Relaxed structures from a DFT study of the reaction SiHCl3* → SiCl3* + H* on Si-terminated TaSi2(10-12) precovered with 6.5 I per nm²

They can include metastable forms and reference structures, such as a clean host or a free molecule. Learned potentials proposed many of the starting structures, and made any amorphous part.

A slab (I10Si60Ta27), relaxed in rev-vdW-DF2 with the first 45 atoms held:
97
Lattice="14.3049 0 0 -4.6427 10.6756 0 0 0 27.5" pbc="T T F"
Si 10.787 1.638 6
Si 6.519 2.264 6.038
Si -0.298 5.197 6
Si 9.74 5.822 6.038
Si 2.923 8.755 6
Si -1.344 9.381 6.038
Si 13.721 0.529 6.488
Si 2.636 4.087 6.488
Si 5.857 7.646 6.488
Ta 8.317 0.564 6.88
Si 4.068 1.101 6.86
Ta 11.538 4.123 6.88
Si 7.289 4.66 6.86
Ta 0.454 7.681 6.88
Si 10.509 8.218 6.86
Ta 0.257 3.004 7.31
Ta 3.478 6.563 7.31
Ta 6.698 10.121 7.31
Ta 1.67 0.107 7.74
Ta 4.891 3.665 7.74
Ta 8.112 7.224 7.74
Si 9.069 3.049 7.759
Si -2.015 6.607 7.759
Si 1.205 10.166 7.759
Si 12.182 1.921 8.132
Si 1.098 5.48 8.132
Si 4.319 9.038 8.132
Si 6.761 2.045 8.581
Si 2.493 2.671 8.62
Si 9.981 5.604 8.581
Si 5.714 6.229 8.62
Si -1.103 9.162 8.581
Si 8.935 9.788 8.62
Si 9.695 0.936 9.069
Si -1.389 4.494 9.069
Si 1.831 8.053 9.069
Si 0.042 1.508 9.442
Si 3.263 5.067 9.442
Si 6.483 8.625 9.442
Ta 4.291 0.971 9.461
Ta 7.512 4.53 9.461
Ta 10.733 8.088 9.461
Ta 10.536 3.411 9.891
Ta -0.548 6.97 9.891
Ta 2.672 10.528 9.891
Ta 11.944 0.516 10.282
Si 5.064 3.464 10.308
Ta 0.864 4.1 10.345
Si 8.29 7.034 10.325
Ta 4.086 7.649 10.303
Si -2.836 10.573 10.332
Si 8.188 2.305 10.702
Si 11.365 5.869 10.688
Si 0.312 9.423 10.662
Si 5.936 6.013 11.116
Si 1.718 6.681 11.133
Si 2.574 2.407 11.236
Si 12.801 3.115 11.233
Si 4.909 10.234 11.167
Si 9.11 9.566 11.303
Si 5.739 1.288 11.718
Si 8.947 4.939 11.671
Si -2.189 8.489 11.672
Ta 0.214 1.364 12.037
Ta 6.668 8.532 11.975
Ta 3.597 5.046 12.065
Si -0.861 5.511 12.1
Si 2.541 9.059 12.069
Si 10.345 1.904 12.198
Ta 3.381 0.19 12.343
Ta 6.574 3.821 12.366
Ta 9.813 7.347 12.435
Ta 0.093 8.008 12.788
Si 12.169 0.165 12.903
Ta 7.97 0.918 12.894
Si 4.228 2.688 12.946
Ta 11.151 4.482 12.907
Si 4.273 7.59 12.926
Si 1.239 4.834 12.977
Si 7.399 6.315 13.071
Si -3.608 9.839 13.323
Si 1.076 10.256 13.594
Si 8.849 3.334 13.653
Si -2.154 6.94 13.696
Si 12.401 2.362 13.754
Si 5.071 9.821 13.761
Si 2.12 6.91 13.984
I 0.761 2.801 14.555
I 5.235 5.001 14.648
I 3.973 1.303 15.152
I 8.702 6.876 15.187
I 8.054 1.844 15.704
I 11.972 5.197 15.682
I -3.577 9.791 15.9
I 11.973 1.49 16.136
I 5.197 8.976 16.172
I 2.199 6.219 16.429
